Calculated properties

crystal; symmetry; system; functional; remark; calculated electronic band gap [eV]; experiment
(11-20)-oriented hexagonal CuNbSe2 surface; P63mc; 3.5 Å thick film; HSE06; doubtful; 0.33; -
(101)-oriented tetragonal Sn3Y5 surface; I4/mcm; 8.1 Å thick film; HSE06; -; 0.00; -
(11-20)-oriented trigonal BaInO6Te surface; P312; 5.5 Å thick film; HISS; -; 0.00; -
BaSr2TaN3; Amm2; -; evGW@r²SCAN; -; 1.88; -
wolframite-type FeVO4; P2/c; (001) surface, 9.5 Å film; HSE06; not the ground state; 2.59; bulk FeVO4 (P-1): optical gap = 2.1 eV
(100)-oriented tetragonal GaIn2Mg5 surface; I4/mmm; 6.7 Å thick film; r2SCAN; -; 0.00; -
orthorhombic HLi2PSr; Cmcm; -; HSE06; -; 2.15; -
monoclinic HfS2Se2Ti; Pm; -; rMS-RPBEl; doubtful: the gap is so narrow that the bands may be crossed or inverted; 0.09; -
(010)-oriented orthorhombic C2TiV2 surface; Immm; 6.0 Å thick film; HSE06; -; 0.00; -
tetragonal AsBaHMg; P4/nmm; -; r2SCAN; -; 1.73; -
(110)-oriented triclinic Ag2F6GaPd surface; P-1; 9.7 Å thick film; HSE12s; -; 0.00; -
(110)-oriented tetragonal Al2SSi surface; I-42d; 15.7 Å thick film; r²SCAN+D4; -; 0.89; -
monoclinic CdHg2SeTe2; C2; -; HSE06; -; 1.89; -
CoNi2; P-3m1; (0001) surface, 18.0 Å film; WC; -; 0.00; -
orthorhombic Ge2Nb2Y; Fmmm; -; PBEsol+DMFT; -; 0.00; -
(110)-oriented cubic AlTi2W surface; Fm-3m; 4.5 Å thick film; r2SCAN; -; 0.00; -